aqueous-phase conversion of [AsO2(HO2)(OH)]⁻ to [AsO3(HO2)]²⁻ with release of H⁺, ligand, in any protonation state: peroxide | ωB97M-V/SMD//B3LYP-D4 with 12 explicit outer waters plus a DLPNO-CCSD(T) correction found without them (remark: the same calculation in ωB97M-V/SMD missed its lab check; the method's mean absolute error on like measurements is 1.9 log units) | ionisation constant pKa at 25 °C: 7.8
[Co(NH3)(H2O)5]²⁺(aq) ⇌ [Co(NH3)(OH)(H2O)4]⁺(aq) + H⁺(aq) | ωB97M-V/SMD//B3LYP-D4 with 12 explicit outer waters (remark: this method missed its lab check; the method's mean absolute error on like measurements is 1.6 log units; a structure keeps a stray imaginary mode) | ionisation constant pKa at 25 °C: 8.5 | ΔG°_rxn(25 °C): 48.8 kJ/mol
aqueous-phase conversion of [CoF3(H2O)3]⁻ to [CoF3(OH)(H2O)2]²⁻ with release of H⁺ | r2SCAN-D4/SMD//B3LYP-D4 with 12 explicit outer waters (remark: the same calculation in ωB97M-V/SMD missed its lab check; the method's mean absolute error on like measurements is 2.6 log units) | ionisation constant pKa at 25 °C: 14.3
acid ionization N2H5⁺(aq) ⇌ H⁺(aq) + N2H4(aq), ligand, in any protonation state: hydrazine | ωB97M-V/C-PCM//B3LYP-D4 with no outer waters and a literature proton hydration energy (remark: the same calculation in ωB97M-V/SMD missed its lab check) | ionisation constant pKa at 25 °C: 4.0
the aqueous equilibrium [Ce(OH)(H2O)8]²⁺ ⇌ [Ce(OH)2(H2O)5]⁺ + 2 H2O + H⁺ | r2SCAN-D4/SMD//B3LYP-D4 with 12 explicit outer waters (remark: the same calculation in ωB97M-V/SMD missed its lab check; the method's mean absolute error on like measurements is 2.6 log units; Ce's f orbital was held fixed, which can move it by several kJ/mol) | ionisation constant pKa at 25 °C: 5.6
reaction [Co(C2HO4)(H2O)5]⁺ ⇌ [Co(C2O4)(H2O)4] + H2O + H⁺ in aqueous solution, ligand, in any protonation state: oxalate | ωB97M-V/SMD//B3LYP-D4 with no outer waters and a literature proton hydration energy (remark: this method missed its lab check; the method's mean absolute error on like measurements is 4.1 log units) | ionisation constant pKa at 25 °C: -4.1 | ΔG°_rxn(25 °C): -23.2 kJ/mol
the aqueous equilibrium [Ru(NH3)3(H2O)3]³⁺ ⇌ [Ru(NH3)3(OH)(H2O)2]²⁺ + H⁺ | ωB97M-V/SMD//B3LYP-D4 with no outer waters and a literature proton hydration energy (remark: this method missed its lab check; the method's mean absolute error on like measurements is 4.1 log units) | ionisation constant pKa at 25 °C: -3.9 | ΔG°_rxn(25 °C): -22.2 kJ/mol
acid dissociation [Cu(C2H4NO2)(H2O)] ⇌ [Cu(C2H4NO2)(OH)]⁻ + H⁺ in water, ligand, in any protonation state: glycinate | DLPNO-CCSD(T)/CBS//B3LYP-D4 plus ωB97M-V/SMD solvation with no outer waters and a literature proton hydration energy (remark: the same calculation in ωB97M-V/SMD missed its lab check; the method's mean absolute error on like measurements is 4.4 log units) | ionisation constant pKa at 25 °C: 10.2
aqueous-phase conversion of [TaO(OH)4(H2O)]⁻ to [TaO(OH)5]²⁻ with release of H⁺ | DLPNO-CCSD(T)/CBS//B3LYP-D4 plus ωB97M-V/SMD solvation with no outer waters and a literature proton hydration energy (remark: the same calculation in ωB97M-V/SMD missed its lab check; the method's mean absolute error on like measurements is 4.4 log units) | ionisation constant pKa at 25 °C: 15.9
equilibrium [WO2(C4H4O6)(OH)]⁻(aq) + H2O ⇌ [WO2(C4H3O6)(OH)(H2O)]²⁻(aq) + H⁺(aq), ligand, in any protonation state: L-tartrate | ωB97M-V/SMD//B3LYP-D4 with no outer waters and a literature proton hydration energy (remark: this method missed its lab check; the method's mean absolute error on like measurements is 4.1 log units) | ionisation constant pKa at 25 °C: 1.9 | ΔG°_rxn(25 °C): 10.7 kJ/mol
aqueous acid–base equilibrium [Si(C3H2O4)(C3H3O4)(OH)(H2O)2] ⇌ [Si(C3H2O4)2(OH)(H2O)]⁻ + H⁺ + H2O, ligand, in any protonation state: malonate | r2SCAN-D4/SMD//B3LYP-D4 with no outer waters and a literature proton hydration energy (remark: the same calculation in ωB97M-V/SMD missed its lab check; the method's mean absolute error on like measurements is 4.0 log units) | ionisation constant pKa at 25 °C: -5.9
[Pt(NH3)2(H2O)2]²⁺(aq) ⇌ [Pt(NH3)2(OH)(H2O)]⁺(aq) + H⁺(aq) | ωB97M-V/C-PCM//B3LYP-D4 with no outer waters and a literature proton hydration energy (remark: the same calculation in ωB97M-V/SMD missed its lab check) | ionisation constant pKa at 25 °C: -0.9
reaction [YF2(H2O)6]⁺ ⇌ [YF2(OH)(H2O)4] + H2O + H⁺ in aqueous solution | r2SCAN-D4/SMD//B3LYP-D4 with no outer waters and a literature proton hydration energy (remark: the same calculation in ωB97M-V/SMD missed its lab check; the method's mean absolute error on like measurements is 4.0 log units) | ionisation constant pKa at 25 °C: 11.6
[VO(H2O)5]²⁺(aq) ⇌ [VO(OH)(H2O)4]⁺(aq) + H⁺(aq) | ωB97M-V/SMD//B3LYP-D4 with no outer waters and a literature proton hydration energy (remark: this method missed its lab check; the method's mean absolute error on like measurements is 4.1 log units) | ionisation constant pKa at 25 °C: -1.2 | ΔG°_rxn(25 °C): -6.8 kJ/mol
reaction [Ta(OH)4(H2O)2]⁺(aq) ⇌ [TaO(OH)3(H2O)2](aq) + H⁺(aq) | PBE0-D3(BJ)/SMD//B3LYP-D4 with 12 explicit outer waters (remark: the same calculation in ωB97M-V/SMD missed its lab check; the method's mean absolute error on like measurements is 2.2 log units) | ionisation constant pKa at 25 °C: 3.0
the aqueous equilibrium [CuF(H2O)5]⁺ ⇌ [CuF(OH)(H2O)3] + H2O + H⁺ | r2SCAN-D4/SMD//B3LYP-D4 with no outer waters and a literature proton hydration energy (remark: the same calculation in ωB97M-V/SMD missed its lab check; the method's mean absolute error on like measurements is 4.0 log units) | ionisation constant pKa at 25 °C: 6.4
dissociation HNO3 ⇌ NO3⁻ + H⁺ in water, ligand, in any protonation state: nitrate | LC-ωPBE-D3(BJ)/SMD//B3LYP-D4 with no outer waters and a literature proton hydration energy (remark: the same calculation in ωB97M-V/SMD missed its lab check; the method's mean absolute error on like measurements is 3.8 log units) | ionisation constant pKa at 25 °C: -3.7
acid–base equilibrium C7H5O3⁻ ⇌ H⁺ + C7H4O3²⁻ in aqueous medium, ligand, in any protonation state: salicylate | r2SCAN-D4/SMD//B3LYP-D4 with no outer waters and a literature proton hydration energy (remark: the same calculation in ωB97M-V/SMD missed its lab check; the method's mean absolute error on like measurements is 3.4 log units) | ionisation constant pKa at 25 °C: 22.1
acid ionization C6H19N4⁺(aq) ⇌ H⁺(aq) + C6H18N4(aq), ligand, in any protonation state: triethylenetetramine | ωB97M-V/SMD//B3LYP-D4 with 12 explicit outer waters plus a DLPNO-CCSD(T) correction found without them (remark: the method's mean absolute error on like measurements is 1.0 log units) | ionisation constant pKa at 25 °C: 10.8
deprotonation of aqueous [Ir(H2O)6]³⁺ to give [Ir(OH)(H2O)5]²⁺ and H⁺ | r2SCAN-D4/SMD//B3LYP-D4 with 12 explicit outer waters (remark: the same calculation in ωB97M-V/SMD missed its lab check; the method's mean absolute error on like measurements is 2.6 log units) | ionisation constant pKa at 25 °C: 0.5
formation of neutral [VOF(OH)2] from [VOF(OH)(H2O)3]⁺ in aqueous solution with release of H⁺ and 2 H2O | ωB97M-V/SMD//B3LYP-D4 with 12 explicit outer waters plus a DLPNO-CCSD(T) correction found without them (remark: the same calculation in ωB97M-V/SMD missed its lab check; the method's mean absolute error on like measurements is 1.9 log units; a large T1 diagnostic; a species often fell apart among outer waters) | ionisation constant pKa at 25 °C: 1.9
the aqueous equilibrium [Ti(H3SiO4)(OH)(H2O)4]²⁺ ⇌ [Ti(H3SiO4)(OH)2(H2O)3]⁺ + H⁺, ligand, in any protonation state: silicate | ωB97M-V/SMD//B3LYP-D4 with 12 explicit outer waters plus a DLPNO-CCSD(T) correction found without them (remark: the same calculation in ωB97M-V/SMD missed its lab check; the method's mean absolute error on like measurements is 1.9 log units) | ionisation constant pKa at 25 °C: 3.1
aqueous-phase conversion of [PO2(OH)2]⁻ to [PO3(OH)]²⁻ with release of H⁺ | ωB97M-V/SMD//B3LYP-D4 with no outer waters and a literature proton hydration energy (remark: this method missed its lab check; the method's mean absolute error on like measurements is 4.1 log units) | ionisation constant pKa at 25 °C: 11.2 | ΔG°_rxn(25 °C): 63.8 kJ/mol
the aqueous equilibrium [NbO(O2)(OH)(H2O)3] ⇌ [NbO(O2)(OH)2(H2O)2]⁻ + H⁺, ligand, in any protonation state: peroxide | ωB97M-V/SMD//B3LYP-D4 with 12 explicit outer waters plus a DLPNO-CCSD(T) correction found without them (remark: the same calculation in ωB97M-V/SMD missed its lab check; the method's mean absolute error on like measurements is 1.9 log units) | ionisation constant pKa at 25 °C: 6.7
acid–base equilibrium C3H3O4⁻ ⇌ H⁺ + C3H2O4²⁻ in aqueous medium, ligand, in any protonation state: malonate | PBE0-D3(BJ)/SMD//B3LYP-D4 with no outer waters and a literature proton hydration energy (remark: the same calculation in ωB97M-V/SMD missed its lab check; the method's mean absolute error on like measurements is 3.8 log units) | ionisation constant pKa at 25 °C: 14.7
the aqueous equilibrium [Fe(C4H5O6)(H2O)4]²⁺ ⇌ [Fe(C4H4O6)(H2O)4]⁺ + H⁺, ligand, in any protonation state: L-tartrate | PBE0-D3(BJ)/SMD//B3LYP-D4 with 12 explicit outer waters (remark: the same calculation in ωB97M-V/SMD missed its lab check; the method's mean absolute error on like measurements is 2.2 log units) | ionisation constant pKa at 25 °C: 0.9
aqueous equilibrium [MoO2(HPO4)(OH)(H2O)2]⁻ ⇌ [MoO2(PO4)(OH)(H2O)]²⁻ + H2O + H⁺, ligand, in any protonation state: phosphate | ωB97M-V/SMD//B3LYP-D4 with 12 explicit outer waters plus a DLPNO-CCSD(T) correction found without them (remark: the same calculation in ωB97M-V/SMD missed its lab check; the method's mean absolute error on like measurements is 1.9 log units) | ionisation constant pKa at 25 °C: 6.8
aqueous equilibrium [Zn(C4H5O6)(H2O)4]⁺ + H2O ⇌ [Zn(C4H4O6)(H2O)5] + H⁺, ligand, in any protonation state: L-tartrate | ωB97M-V/SMD//B3LYP-D4 with 12 explicit outer waters (remark: this method missed its lab check; the method's mean absolute error on like measurements is 1.6 log units) | ionisation constant pKa at 25 °C: 2.0 | ΔG°_rxn(25 °C): 11.2 kJ/mol
aqueous equilibrium [Bi(C2H3N3)(H2O)7]³⁺ ⇌ [Bi(C2H3N3)(OH)(H2O)4]²⁺ + 2 H2O + H⁺, ligand, in any protonation state: 1,2,4-triazole | r2SCAN-D4/SMD//B3LYP-D4 with no outer waters and a literature proton hydration energy (remark: the same calculation in ωB97M-V/SMD missed its lab check; the method's mean absolute error on like measurements is 4.0 log units) | ionisation constant pKa at 25 °C: -1.0
[GaF(H2O)5]²⁺(aq) ⇌ [GaF(OH)(H2O)4]⁺(aq) + H⁺(aq) | r2SCAN-D4/SMD//B3LYP-D4 with 12 explicit outer waters (remark: the same calculation in ωB97M-V/SMD missed its lab check; the method's mean absolute error on like measurements is 2.6 log units) | ionisation constant pKa at 25 °C: 2.1
aqueous equilibrium N2H6²⁺ ⇌ N2H5⁺ + H⁺, ligand, in any protonation state: hydrazine | ωB97M-V/SMD//B3LYP-D4 with 12 explicit outer waters plus a DLPNO-CCSD(T) correction found without them (remark: the method's mean absolute error on like measurements is 1.0 log units) | ionisation constant pKa at 25 °C: -1.0
aqueous equilibrium [CdF3(H2O)2]⁻ ⇌ [CdF3(OH)]²⁻ + H2O + H⁺ | DLPNO-CCSD(T)/CBS//B3LYP-D4 plus ωB97M-V/SMD solvation with no outer waters and a literature proton hydration energy (remark: the same calculation in ωB97M-V/SMD missed its lab check; the method's mean absolute error on like measurements is 4.4 log units) | ionisation constant pKa at 25 °C: 13.9